Compound, System, Functional, Remark, Hf-O bond length (min) [Å], Longest Hf–O bond [Å], Hf(surface)-O(adsorbate) bond distance [Å]
"hydroxylated monoclinic HfO2(-111) surface (2.3 terminal OH/nm², 2.3 bridging OH/nm²)", "surface Hf atom (bonded to 6 O, and to O of the adsorbate; 1.8 Å below the adsorbate-free surface's top heavy atom) beside the adsorbed product of the step O-Ta(NtBu)(NEt2)2* + H2O → O-Ta(NtBu)(NEt2)(OH)* + HNEt2 (earlier: Ta(NtBu)(NEt2)3 binds at O-H and loses NEt2 as HNEt2), adsorption density 0.76 nm⁻²", r2SCAN+rVV10, the product may have lower forms, 2.04, 2.27, 2.22